According to r2SCAN+rVV10//rev-vdW-DF2, H atom transfer from adsorbed CH₂CC to the Si-terminated Mo₅Si₃(110) surface, leaving CHCC* (remark: not checked against measurements) has a reaction energy (each species adsorbed separately) of 0.13 eV.
At the RPBE//rev-vdW-DF2 level, the bond scission of adsorbed CHNH that gives CNH* and H* on tungsten (110) (remark: not checked against measurements) shows a reaction energy (each species adsorbed separately) of 0.01 eV.